Simulation summary

| Formula | Symmetry | Case | Functional | Remark | Surface energy γ [J m-2] |
|---|---|---|---|---|---|
| (0001) Au2Ga2Sn surface | P63/mmc | 19.1 Å thick | DFT-PBEsol | - | 0.84 |
| WIr2Al8 | Immm | (001) surface, 5.5 Å film | HSEsol+SOC | doubtful: it includes the strain energy of another functional's geometry | 2.22 |
| (010) Sc2NiAs surface | Amm2 | 3.7 Å thick | DFT-r2SCAN | - | 1.59 |
| (10-10) Cu2Si surface | P-62m | 9.9 Å thick | DFT-r2SCAN | - | 1.20 |
| (010) CuCdGaS3 surface | Cm | 7.7 Å thick | PET-OMat-S (machine-learned potential) | - | 0.33 |
| (100) HfPt7 surface | I4/mmm | 9.9 Å thick | PET-OMat-S (machine-learned potential) | - | 2.00 |
| SrMgH4 | Cmc21 | (010) surface, 6.6 Å film | r2SCAN+rVV10 | doubtful: it includes the strain energy of another functional's geometry | 0.44 |
| (100) MgNiSi surface | P4/nmm | 5.8 Å thick | DFT-HSE06 | doubtful: it includes the strain energy of another functional's geometry | 1.29 |
| (100) TlHBr2 surface | I4/mcm | 7.3 Å thick | HISS | doubtful: it includes the strain energy of another functional's geometry | -0.01 |
| GaBNP | P3m1 | (11-20) surface, 4.8 Å film | r2SCAN+D4 | doubtful: it includes the strain energy of another functional's geometry | 1.40 |
| MgSc3In | Cmcm | (110) surface, 9.1 Å film | LDA (VWN) | doubtful: it includes the strain energy of another functional's geometry | 1.45 |
| (11-20) NaO surface | P63/mmc | 7.4 Å thick | HISS | doubtful: it includes the strain energy of another functional's geometry | 0.70 |
| (100) Mn5Ge surface | Cmmm | 3.7 Å thick | DFT-PBEsol | doubtful | 2.80 |
| (110) HfNbIn surface | I4mm | 12.5 Å thick | DFT-r2SCAN | - | 1.79 |
| (110) alpha-ZrSi surface | - | 6.6 Å thick | SG4 | doubtful: it includes the strain energy of another functional's geometry | 2.14 |
| Ta3Mo | Imma | (110) surface, 7.9 Å film | r2SCAN+SOC | doubtful: it includes the strain energy of another functional's geometry | 3.02 |